Computed values

r²SCAN+SOC run on tetragonal CuAg₂SiS₄ (I4̄) finished: density of states N(E) averaged over approximately E_F ± 0.4 eV = 0.571 states/eV per atom
MS-PBEl run on tetragonal Ni₃RhCa₂Sb₄ (P4̄m2), neutral Sb_Ca defect, 30-site supercell finished: density of states N(E) averaged over approximately E_F ± 0.4 eV = 0.545 states/eV per atom
DFT (LDA) run on Cu2Sb-type AlMnGe (P4/nmm), Co_Al defect, dopant: Co, 12.5% finished: density of states N(E) averaged over approximately E_F ± 0.4 eV = 0.491 states/eV per atom, electron spin polarization in an energy window around E_F = -2.86 %, net spin magnetic moment per cell = 19.19 μB, maximum local spin moment = 2.412 μB
AM05 run on tetragonal Mn₂CrSi (P4/mmm), neutral Mn_Cr defect, 32-site supercell finished: density of states N(E) averaged over approximately E_F ± 0.4 eV = 0.809 states/eV per atom, electron spin polarization in an energy window around E_F = 3.38 %, net spin magnetic moment per cell = 1.617 μB, maximum local spin moment = 1.498 μB
DFT (LDA) run on cubic Ru₄Ca₃Ge₄ (I4̄3m), neutral Ge_Ca defect, 44-site supercell finished: density of states N(E) averaged over approximately E_F ± 0.4 eV = 0.549 states/eV per atom
WC run on KHg4Bi3 (P4/mmm) finished: density of states N(E) averaged over approximately E_F ± 0.4 eV = 0.340 states/eV per atom
DFT-r2SCAN run on NbMoCu2Al8 (P312) finished: density of states N(E) averaged over approximately E_F ± 0.4 eV = 0.569 states/eV per atom
DFT-PBEsol run on MgY3C (Pm-3m), neutral Mg vacancy, 40-atom cell finished: density of states N(E) averaged over approximately E_F ± 0.4 eV = 0.976 states/eV per atom
BLYP run on WIr2Pd (P-6m2), Au substituting for Pd, under +0.75% of biaxial strain in the (0001) plane, 11.1% Au finished: density of states N(E) averaged over approximately E_F ± 0.4 eV = 0.677 states/eV per atom
DFT (LDA) run on cubic Pd₇Ru (Fm3̄m), Mn_Ru defect, 1 in every 4 substituted (remark: doubtful: the run may have ended in a false, metastable or unconverged electronic or spin state) finished: density of states N(E) averaged over approximately E_F ± 0.4 eV = 1.676 states/eV per atom, net spin magnetic moment per cell = 0.001 μB, maximum local spin moment = 0.001 μB
WC run on La5YIn6 (Immm) finished: density of states N(E) averaged over approximately E_F ± 0.4 eV = 0.753 states/eV per atom
DFT-PBEsol run on rhombohedral AlRu₂BiO₆ (R3), neutral V_Ru defect (site 2 of 2), 40-site supercell finished: density of states N(E) averaged over approximately E_F ± 0.4 eV = 0.500 states/eV per atom, electron spin polarization in an energy window around E_F = -29.40 %, net spin magnetic moment per cell = 9.679 μB, maximum local spin moment = 0.876 μB
DFT (LDA) run on tetragonal Al₂Zn₂Y (I4/mmm), In_Al defect, 1 in every 10 substituted finished: density of states N(E) averaged over approximately E_F ± 0.4 eV = 0.279 states/eV per atom
rev-vdW-DF2 run on monoclinic Sn₂NbS₄Se₂ (C2/m) finished: density of states N(E) averaged over approximately E_F ± 0.4 eV = 0.351 states/eV per atom
DFT-PBEsol run on ZrTiNb2N4 (P3m1), S substituting for N (next to 3 Nb and 3 Ti), 1 in 16 finished: density of states N(E) averaged over approximately E_F ± 0.4 eV = 0.325 states/eV per atom
HSE03 run on TiTa2NbC4 (P4/mmm) finished: density of states N(E) averaged over approximately E_F ± 0.4 eV = 0.274 states/eV per atom
DFT-PBEsol run on cubic Sn₂Ir (Fm3̄m) finished: density of states N(E) averaged over approximately E_F ± 0.4 eV = 0.448 states/eV per atom
WC run on B20 NiSi (P213) finished: density of states N(E) averaged over approximately E_F ± 0.4 eV = 0.357 states/eV per atom
optB88-vdW run on trigonal Al₂TiSr₃O₉ (P3̄m1) finished: density of states N(E) averaged over approximately E_F ± 0.4 eV = 0.573 states/eV per atom
vdW-DF-cx run on hexagonal Ni₇W (P6̄m2) finished: density of states N(E) averaged over approximately E_F ± 0.4 eV = 1.282 states/eV per atom
r²SCAN+rVV10 run on monoclinic W₃TaSSe₇ (Cm), neutral V_Se defect (site 6 of 7), 24-site supercell (remark: doubtful: the cells may differ in a second way, such as a distortion that only some of them made, so their differences needn't come from the stated change) finished: density of states N(E) averaged over approximately E_F ± 0.4 eV = 0.249 states/eV per atom
DFT-HSE06 run on hexagonal Zn₄AuHf (P6/mmm), neutral Au_Hf defect, 36-site supercell finished: density of states N(E) averaged over approximately E_F ± 0.4 eV = 0.285 states/eV per atom
DFT-PBEsol run on rhombohedral Cu₃NiCo₄ (R3̄m), neutral V_Ni defect, 32-site supercell finished: density of states N(E) averaged over approximately E_F ± 0.4 eV = 1.084 states/eV per atom, electron spin polarization in an energy window around E_F = -66.15 %, net spin magnetic moment per cell = 26.97 μB, maximum local spin moment = 1.669 μB
DFT-r2SCAN run on tetragonal Cd₈Mg (I4/mmm) finished: density of states N(E) averaged over approximately E_F ± 0.4 eV = 0.343 states/eV per atom
DFT-r2SCAN run on tetragonal Ga₂InCa₅ (I4/mcm), Zn_Ga defect, dopant: Zn, 25% finished: density of states N(E) averaged over approximately E_F ± 0.4 eV = 0.754 states/eV per atom
DFT-PBEsol run on orthorhombic Sc₄Sb₃Se (Pmm2), neutral Sc_Sb defect (site 1 of 3), 32-site supercell finished: density of states N(E) averaged over approximately E_F ± 0.4 eV = 0.639 states/eV per atom
r²SCAN-L run on rhombohedral VScO₃ (R3c) finished: density of states N(E) averaged over approximately E_F ± 0.4 eV = 0.388 states/eV per atom, electron spin polarization in an energy window around E_F = 99.94 %, maximum local spin moment = 1.808 μB
DFT-r2SCAN run on tetragonal Pd₆CoMn (P4/mmm) finished: density of states N(E) averaged over approximately E_F ± 0.4 eV = 0.771 states/eV per atom, electron spin polarization in an energy window around E_F = -34.00 %, maximum local spin moment = 4.228 μB
DFT-r2SCAN run on MnFe4PdNi4 (P4mm), Mo substituting for Fe (site 1 of 4), 25% Mo finished: density of states N(E) averaged over approximately E_F ± 0.4 eV = 0.695 states/eV per atom, electron spin polarization in an energy window around E_F = -42.56 %, net spin magnetic moment per cell = 15.83 μB, maximum local spin moment = 3.846 μB
r²SCAN+SOC run on cubic IrMoV₂ (Fm3̄m), Sn_V defect, 1 in every 16 substituted finished: density of states N(E) averaged over approximately E_F ± 0.4 eV = 0.982 states/eV per atom
DFT-PBEsol run on orthorhombic InPtCuCe₂ (Pmc2₁) (remark: doubtful: the average over energy may be far from the value at the Fermi level itself, and can even change the other way) finished: density of states N(E) averaged over approximately E_F ± 0.4 eV = 3.457 states/eV per atom
DFT-r2SCAN run on Sc4V3FeO12 (P-1) finished: density of states N(E) averaged over approximately E_F ± 0.4 eV = 0.331 states/eV per atom, electron spin polarization in an energy window around E_F = 45.08 %, maximum local spin moment = 3.860 μB, mixing energy relative to ScVO₃ and ScFeO₃ in the Pnma structure = 0.431 meV atom⁻¹